Computed values

Task: estimate the GGA-PBEsol result for the (11-20) surface of TaTiSi2 (R-3m) (5.4 Å film).
Answer: average DOS within approximately ±0.2 eV of the Fermi level 0.900 states/eV per atom